Computed values

Crystal  Space group  Case  Functional  Remark  X-ray absorption cross section at the first maximum of the oxygen K edge from the Bethe–Salpeter equation [Mb]
Ga₄SnO₈  C2/m  element: O, site: O3  the Bethe-Salpeter equation for an X-ray absorption spectrum (on r2SCAN's bands)  at one of O's 4 sites  2.34
Rb₂Li₂GeO₄  P1̄  element: O, site: O2  the Bethe-Salpeter equation for an X-ray absorption spectrum (on r2SCAN's bands)  at one of O's 4 sites  1.50
Al₄TiO₈  C2/m  element: O, site: O4  the Bethe-Salpeter equation for an X-ray absorption spectrum (on r2SCAN's bands)  at one of O's 4 sites  1.26
SrY₂Si₃O₁₀  P1̄  -  the Bethe-Salpeter equation for an X-ray absorption spectrum (on r2SCAN's bands)  at one of O's 10 sites  1.49